formula	symmetry	system	theory	remark	substitution energy E$_{sub}$ [eV]
V$_{3}$P	Pm-3n	point defect $\mathrm{As_{P}}$, 1 in 8	r2SCAN meta-GGA	-	0.8
anticotunnite Mg$_{2}$Si	-	point defect $\mathrm{Sb_{Si}}$, 1 in 16	r²SCAN+SOC	doubtful: it includes the strain energy of another functional's geometry	-0.8
GaAl3As4	P3m1	Pb substituting for Al (site 2 of 3), 1 in 12	PET-OMAD-S (machine-learned potential)	-	1.7
La2Pd3CuAl4	P-4m2	Ni substituting for Cu, 1 in 4	GGA-PBEsol	-	-0.3
Zr2VAl3	R-3m	Ge substituting for Al, 1 in 12	GGA-PBEsol	-	-0.4
IrGe4	P3121	Mg substituting for Ge (site 2 of 3), 1 in 24	GAM	doubtful: it includes the strain energy of another functional's geometry	0.8
MgPb$_{7}$Se$_{8}$	P-1	point defect $\mathrm{Sn_{Pb}}$ (site 3 of 4), 1 in 14	r2SCAN meta-GGA	-	0.5
CrN	I4/mmm	Mn substituting for Cr, 1 in 16	PET-OMat-S+D3(BJ) (machine-learned potential)	-	0.2
monoclinic NiWO$_{4}$	-	point defect $\mathrm{Pb_{Ni}}$, 1 in 4	r2SCAN meta-GGA	not the ground state	1.3
Pd$_{9}$CuSn$_{2}$	P4/mmm	point defect $\mathrm{Ag_{Pd}}$ (site 1 of 4), 1 in 18	r2SCAN meta-GGA	-	0.0
Ti$_{6}$N	P-31m	point defect $\mathrm{O_{N}}$, 1 in 4	HSE06 hybrid DFT	-	-1.7
Ti$_{2}$TaSn	P4$_{2}$/mmc	point defect $\mathrm{Zr_{Ti}}$, 1 in 16	r2SCAN meta-GGA	-	0.1
PdTl$_{2}$F$_{6}$	Fm-3m	point defect $\mathrm{In_{Tl}}$, 1 in 8	r2SCAN meta-GGA	-	0.6
CdIn2O4	I41/amd	Cu substituting for Cd, 1 in 4	MACE-MPA-0 (machine-learned potential)	-	1.9
Zr6InAl	Pm-3	Ga substituting for Al, 1 in 4	HSE06 hybrid DFT	-	-0.2
Ag2BeGeSe4	I-4	phosphorus at the selenium position (P_Se), site fraction 1/16	GGA-PBEsol	-	1.2